| crystal | space group | system | theory | remark | result |
|---|---|---|---|---|---|
| In₅Ti₂ | - | thin film exposing the (100) face, thickness ≈ 10 Å | hybrid DFT (HSE06) | doubtful: the cells may be in different spin or electronic states, so their differences needn't come from the stated change | DOS near EF (about ±0.2 eV) 0.583 states/eV per atom |
| ZrTiTe4 | P2/m | Cu substituting for Ti, 1 in 4 | r²SCAN+SOC | - | DOS near EF (about ±0.4 eV) 0.429 states/eV per atom |
| In₄Sn₅ | I4/mmm | point defect V_Sn⁰ (next to 8 In and 4 Sn), supercell of 27 atoms, under indium-rich conditions | r²SCAN+rVV10 | - | defect formation enthalpy ΔHf 0.31 eV |
| PPdSc | P6̄2m | - | HISS | - | theoretical bandgap 0.00 eV |
| S₇SeSn₃Ta | P3m1 | point defect Nb_Ta, site fraction 1/4 | r²SCAN+D3(BJ) | - | cell length a 3.611 Å; cell parameter along the c axis 23.88 Å; mean dopant–neighbour distance over the 6 closest atoms 2.537 Å; volumetric strain based on volume per atom 0.074 % |
| Ba2ZrTiN4 | P4mm | neutral N vacancy (next to 1 Ti), 32-atom cell | DFT-PBEsol | - | mean outward relaxation of the nearest neighbours around the defect 0.218 Å; largest atomic shift in the host crystal 0.218 Å |
| Pb₃S₂Se₂Sn | Pmm2 | point defect V_Pb⁰ (site 2 of 3), 32-atom supercell, elemental reference states | SCAN | doubtful: it includes the strain energy of another functional's geometry | defect formation enthalpy ΔHf 2.22 eV |
| InMnScSe₃ | Cmcm | point defect Pb_In, site fraction 1/6 | DFT-PBEsol | not the ground state | substitution energy 0.07 eV |
| AgGa6 | P4/mmm | neutral Ga vacancy (8-fold site), 28-atom cell | DFT (r2SCAN) | - | mean outward relaxation of the nearest neighbours around the defect -0.168 Å; largest atomic shift in the host crystal 0.172 Å |
| HfInScZn(110) surface | P4mm | slab thickness = 8.9 Å | DFT (r2SCAN) | - | workfunction 3.78 eV |
| AsHfPTi | P6̄m2 | - | SG4 | - | DOS near EF (about ±0.4 eV) 0.340 states/eV per atom |
| Ag₅Ga₆Mg | C2/m | - | hybrid DFT (HSE06) | - | theoretical bandgap 0.00 eV |
| Ag₁₂Au₃In | Fmm2 | - | hybrid DFT (HSE06) | doubtful: it includes the strain energy of another functional's geometry | formation energy from the elements -0.05 eV atom⁻¹ |
| arsenious oxide (As₂O₃) | P2₁ | 2D slab, 2-layer slab | r²SCAN+D3(BJ) | doubtful | CBM depth below vacuum 2.14 eV |
| L11 CuPt | R3̄m | point defect Ge_Pt, site fraction 1/16 | DFT (r2SCAN) | - | DOS near EF (about ±0.4 eV) 0.478 states/eV per atom |
| SnAu2F8 | P-1 | sheet, 2 layers | r²SCAN+D3(BJ) | - | CBM depth below vacuum 7.26 eV |